{"formula": "InGaZnO₄ with an amorphous structure", "case": "O atom (of a hydroxyl; neighbours Ga at 2.01 Å (which has 5 O), Zn at 2.01 Å (4 O), Zn at 2.10 Å (5 O); H at 0.971 Å; 0.97 Å from the defect) at interstitial H (charge +1; as a hydroxyl; nearest metals Ga at 2.4 Å, Zn at 2.4 Å, Zn at 2.5 Å, Zn at 2.8 Å and Ga at 2.9 Å)", "xc": "LAK on r2SCAN geometries", "remark": "such values missed their lab check; a learned potential made the glass", "¹⁷O NMR quadrupolar coupling parameter C_Q [MHz]": -6.55, "quadrupolar asymmetry": 0.54}